DFT results

Compound & System & Theory & Remark & Overall reaction energy per atom removed [eV] \\
\hline
F-terminated m-ZrO$_{2}$(-111) (18.0 F nm⁻²) & reaction Zr* + 4 F* + 4 HNMe2(g) → Zr vacancy + Zr(NMe2)4(g) + 4 HF(g) at a top Zr atom (originally bonded to 6 F; already out on the surface, 6.4 Å from its lattice site), after surface restructuring, in a cell of 1.33 nm² & r²SCAN+rVV10 & this method missed its lab check on which materials etch; the surface has many rebuilt forms, and lower ones may exist; the surface is metastable, as it has a lower form & 7.45 \\